Relaxed structures from a DFT study of Ti substituting for Si at the Σ5 (210)[001] symmetric tilt grain boundary in fluorite NiSi2

They can include metastable forms and reference structures, such as a clean host or a free molecule. Learned potentials proposed many of the starting structures, and made any amorphous part.

A slab (Ni84Si167Ti), relaxed in r2SCAN with the first 42 atoms held:
252
Lattice="10.7722 0 0 5.3861 12.0437 0 0 0 38.74" pbc="T T F"
Si 4.012 5.509 17.195
Si 6.872 5.541 17.186
Si 9.374 5.605 17.165
Si 12.158 5.59 17.237
Si 12.091 11.531 17.195
Si 6.681 11.626 17.165
Si 9.465 11.612 17.237
Si 14.951 11.562 17.186
Ni 5.518 3.776 17.561
Ni 10.69 3.77 17.592
Ni 7.997 9.792 17.592
Ni 13.597 9.798 17.561
Si 9.658 1.778 18.172
Si 6.965 7.8 18.172
Si 6.601 1.78 18.279
Si 3.908 7.803 18.279
Si 2.777 2.06 18.673
Si 10.856 8.082 18.673
Si 12.164 4.05 19.293
Si 4.039 4.059 19.288
Ni 2.717 5.968 19.281
Si 9.471 10.072 19.293
Si 12.118 10.081 19.288
Ni 10.796 11.989 19.281
Si 9.286 4.133 19.361
Si 6.593 10.155 19.361
Si 6.804 3.947 19.474
Si 14.883 9.969 19.474
Ni 10.624 0.05 19.753
Ni 7.931 6.073 19.753
Si 1.223 1.742 20.458
Si 4.324 1.721 20.476
Ni 6.716 1.801 20.549
Si 9.167 1.834 20.487
Si 12.403 7.743 20.476
Ni 4.023 7.823 20.549
Si 9.302 7.764 20.458
Si 6.474 7.856 20.487
Ni 10.736 3.636 21.116
Ni 8.043 9.658 21.116
Ni 5.267 3.76 21.173
Ni 13.346 9.782 21.173
Si 9.429 1.664 6.451
Si 9.04 7.968 6.742
Si 0.975 2.096 6.846
Ti 5.479 5.987 6.802
Ni 8.215 5.9 7.12
Ni 5.4 11.98 7.128
Si 6.842 4.084 7.512
Si 9.68 4.07 7.479
Si 3.763 4.324 7.541
Ni 9.325 10.011 7.648
Si 12.183 10.142 7.623
Si 6.956 10.167 7.556
Si 14.712 10.193 7.554
Ni 12.186 4.142 7.737
Ni 2.823 2.242 8.197
Ni 8.032 2.283 8.177
Ni 10.928 8.28 8.218
Ni 5.365 8.434 8.182
Si 4.104 0.376 8.55
Si 12.186 6.378 8.54
Si 6.66 0.446 8.579
Si 3.946 6.663 8.666
Si 6.857 6.692 8.727
Si 1.422 0.484 8.776
Si 9.402 0.523 8.78
Si 9.538 6.563 8.803
Ni 5.386 4.862 9.339
Ni 10.725 4.75 9.534
Ni 13.467 10.825 9.519
Ni 8.092 10.822 9.558
Si 9.406 2.941 9.909
Si 1.393 2.99 9.867
Si 4.094 2.992 9.887
Si 6.717 3.012 9.885
Si 4.054 9.024 9.932
Si 6.728 9.032 9.915
Si 9.486 9.028 9.854
Si 12.149 9.008 9.969
Ni 5.421 1.182 10.505
Ni 13.48 7.184 10.518
Ni 10.797 1.179 10.558
Ni 8.098 7.234 10.572
Si 4.067 5.413 11.113
Si 6.731 5.436 11.102
Si 9.416 5.429 11.188
Si 12.146 5.413 11.151
Si 6.74 11.443 11.206
Si 9.475 11.467 11.179
Si 12.117 11.458 11.183
Si 14.832 11.452 11.192
Ni 8.059 3.619 11.731
Ni 2.747 3.617 11.759
Ni 5.386 9.631 11.773
Ni 10.798 9.65 11.803
Si 1.371 1.834 12.314
Si 4.075 1.802 12.289
Si 6.741 1.803 12.293
Si 9.433 1.829 12.311
Si 4.044 7.817 12.303
Si 6.744 7.839 12.331
Si 12.148 7.83 12.309
Si 9.441 7.863 12.333
Ni 5.393 6.034 12.931
Ni 2.723 0.048 12.98
Ni 8.087 0.037 12.975
Ni 10.802 6.064 12.957
Si 6.731 4.244 13.515
Si 9.442 4.264 13.506
Si 6.762 10.284 13.53
Si 14.81 10.272 13.539
Si 4.056 4.238 13.572
Si 12.149 4.258 13.551
Si 9.443 10.281 13.583
Si 12.135 10.27 13.591
Ni 5.41 2.415 14.079
Ni 10.777 2.46 14.082
Ni 13.49 8.438 14.086
Ni 8.081 8.469 14.106
Si 9.429 0.669 14.741
Si 4.067 6.659 14.736
Si 6.728 6.677 14.722
Si 6.755 0.645 14.758
Si 1.375 0.7 14.754
Si 4.042 0.674 14.789
Si 9.459 6.711 14.75
Si 12.117 6.69 14.784
Ni 8.093 4.905 15.265
Ni 5.404 10.932 15.279
Ni 2.705 4.895 15.364
Ni 10.783 10.917 15.381
Si 4.079 3.055 15.94
Si 6.773 3.058 15.855
Si 9.423 3.101 15.853
Si 12.103 3.088 15.949
Si 4.08 9.077 15.859
Si 6.726 9.12 15.861
Si 12.16 9.072 15.947
Si 9.412 9.105 15.96
Ni 2.686 1.307 16.559
Ni 8.099 1.275 16.564
Ni 5.403 7.29 16.552
Ni 10.767 7.325 16.558
Si 12.158 5.448 21.507
Si 4.002 5.647 21.487
Si 9.465 11.47 21.507
Si 12.081 11.67 21.488
Si 9.384 5.471 21.585
Si 6.691 11.493 21.586
Si 6.712 5.463 21.666
Si 14.791 11.485 21.666
Ni 2.716 1.214 22.197
Ni 10.796 7.236 22.196
Ni 8.158 1.228 22.425
Ni 5.464 7.25 22.424
Si 1.356 3.01 22.842
Si 6.722 3.004 22.783
Si 9.435 9.032 22.842
Si 14.801 9.026 22.783
Si 4.017 3.031 22.877
Si 9.464 3.026 22.934
Si 6.771 9.048 22.934
Si 12.096 9.053 22.877
Ni 8.105 4.831 23.442
Ni 2.673 4.866 23.364
Ni 5.411 10.852 23.442
Ni 10.752 10.887 23.365
Si 1.389 0.595 24.017
Si 4.038 0.619 24.007
Si 9.469 6.617 24.016
Si 12.117 6.641 24.007
Si 6.737 0.59 24.079
Si 9.473 0.591 24.11
Si 4.044 6.612 24.079
Si 6.78 6.612 24.109
Ni 5.387 2.393 24.644
Ni 13.467 8.415 24.644
Ni 10.851 2.388 24.691
Ni 8.158 8.409 24.691
Si 4.049 4.212 25.195
Si 6.74 4.18 25.233
Si 9.461 4.19 25.241
Si 12.161 4.218 25.221
Si 6.768 10.212 25.242
Si 9.468 10.239 25.221
Si 12.128 10.234 25.196
Si 14.819 10.201 25.233
Ni 10.804 6.003 25.79
Ni 8.111 12.024 25.79
Ni 5.393 5.977 25.869
Ni 13.473 11.999 25.87
Si 4.073 1.767 26.446
Si 12.152 7.789 26.446
Si 1.395 1.756 26.468
Si 6.738 1.775 26.459
Si 9.445 1.755 26.452
Si 4.045 7.797 26.459
Si 6.752 7.776 26.453
Si 9.475 7.778 26.468
Ni 8.097 3.549 27.01
Ni 2.747 3.575 27.004
Ni 5.404 9.571 27.01
Ni 10.826 9.597 27.005
Si 9.425 5.379 27.588
Si 12.163 5.385 27.582
Si 6.732 11.401 27.588
Si 9.47 11.406 27.582
Si 6.749 5.338 27.678
Si 4.07 5.361 27.679
Si 12.149 11.383 27.679
Si 14.828 11.359 27.678
Ni 10.785 1.119 28.192
Ni 5.41 1.157 28.221
Ni 8.092 7.14 28.192
Ni 13.489 7.179 28.221
Si 1.338 2.934 28.803
Si 9.417 8.956 28.803
Si 4.052 2.942 28.89
Si 9.452 2.911 28.854
Si 6.759 8.933 28.854
Si 12.131 8.963 28.89
Si 6.772 2.965 28.961
Si 4.079 8.987 28.961
Ni 10.789 4.749 29.222
Ni 8.095 10.771 29.222
Ni 5.403 4.74 29.412
Ni 13.482 10.762 29.412
Si 3.986 0.488 29.997
Si 6.826 0.527 30.023
Si 4.133 6.549 30.022
Si 12.066 6.51 29.997
Si 9.499 0.489 30.106
Si 6.806 6.511 30.106
Si 1.239 0.38 30.212
Si 9.318 6.402 30.213
Ni 2.583 2.251 30.55
Ni 8.194 2.321 30.628
Ni 5.501 8.343 30.628
Ni 10.662 8.272 30.551
Si 9.598 4.098 31.18
Si 12.044 4.112 31.162
Si 6.905 10.119 31.181
Si 9.351 10.133 31.162
Si 4.049 4.037 31.255
Si 12.129 10.058 31.256
Ni 2.702 5.9 31.627
Ni 10.781 11.922 31.627
Si 6.53 1.868 32.077
Si 3.837 7.89 32.077
Si 4.157 1.771 32.238
Si 12.236 7.793 32.239
